Simulation summary

Task: estimate the r²SCAN result for neutral antisite Se on the W sublattice in VWS₃Se (space group Imm2) (24-atom supercell, referenced to the pure elements) (remark: doubtful: it includes the strain energy of another functional's geometry).
Answer: ΔEf 6.4 eV

Task: estimate the PET-OMAD-S (machine-learned potential) result for a neutral Al vacancy defect in Al₃Zr₂Hf₂ (space group Cmmm) (28-atom supercell, referenced to the pure elements).
Answer: ΔEf 2.7 eV